First-principles data

SrPdS2 (space group Cmcm) by r2SCAN meta-GGA => electron effective mass m* 0.79 mₑ
LiPm2IrO6 (space group #14) by r2SCAN meta-GGA => electron effective mass m* 5.00 mₑ
HfTeS (space group C2/m) by r2SCAN+rVV10 => DOS at EF with SOC 0.10 per eV per atom
Ba2Pd3PtGa4 (space group #115) by r2SCAN meta-GGA => average Ba Bader charge 1.27 e, average Pd Bader charge -0.83 e, average Pt Bader charge -1.08 e, average Ga Bader charge 0.25 e
Ti2CuGa3 (space group #69) by r2SCAN meta-GGA => real permittivity ε′ at 633 nm 4.4, optical dielectric constant (imaginary part, 633 nm) 15
C6H9N3S3 (space group #176) by r2SCAN+rVV10 => energy above the convex hull 180 meV/atom, cohesion energy 4.38 eV/atom, density 1.66 g cm⁻³
MgZn4Sn (space group #216) by r2SCAN meta-GGA => Zn 3d partial density of states at the Fermi level per eV per Zn atom 0.009, Sn 5s partial density of states at the Fermi level per eV per Sn atom 0.054, Sn 5p partial density of states at the Fermi level per eV per Sn atom 0.37
V2WB6 (space group #191) by r2SCAN meta-GGA => V 3d partial density of states at the Fermi level per eV per V atom 1.12, W 5d partial density of states at the Fermi level per eV per W atom 0.57, B 2p partial density of states at the Fermi level per eV per B atom 0.092
InAlF4 (space group P4/mmm) by r2SCAN meta-GGA => Al–F nearest-neighbor distance 1.78 angstrom, In–F nearest-neighbor distance 2.92 angstrom
YPSe3S (space group #2) by r2SCAN+SOC => valence-band spin splitting Δv 0.00 meV, valence-band spin-splitting coefficient α 0.00 eV Å, spin-splitting energy ΔE (CB) 0.00 meV, spin-splitting strength α in the conduction band 0.00 eV Å
Sc5IrAu2 (space group #55) by r2SCAN meta-GGA (remark: metallic, and in good metals electrons carry most of the heat) => Pugh ratio (K/G) 2.83, speed of longitudinal sound waves 4.04 km s⁻¹, transverse acoustic velocity 1.98 km s⁻¹, average sound velocity 2.23 km s⁻¹, Debye temperature TD 243 K, minimum lattice contribution to the thermal conductivity 0.60 W/m-K
Sc6GeAs2S3 (space group #12) by r2SCAN meta-GGA => electron occupation of the 3d subshell per scandium atom 1.8, DOS-weighted average of E − EF over occupied Sc 3d states -3.23 eV, electron occupation of the 4s subshell per germanium atom 1.4, DOS-weighted average of E − EF over occupied Ge 4s states -8.74 eV, electron occupation of the 4p subshell per germanium atom 3.4, DOS-weighted average of E − EF over occupied Ge 4p states -2.15 eV